{"compound": "TiO2 (titanium(IV) oxide)", "space_group": "P6222", "system": "Br on the O site (Br_O), 5.56% Br", "method": "GGA-PBEsol", "net magnetic moment of the simulation cell (spin only) [μ_B]": 0.926, "largest atomic spin magnetic moment [μ_B]": 0.255}
{"compound": "TiCuAl", "space_group": "P3m1", "system": "neutral vacant Ti site (Va_Ti), 27-atom cell", "method": "GGA-PBE", "remark": "doubtful: the moment doesn't fit the electron count, so bands are partly filled on this k-mesh", "net magnetic moment of the simulation cell (spin only) [μ_B]": 1.386, "largest atomic spin magnetic moment [μ_B]": 0.192}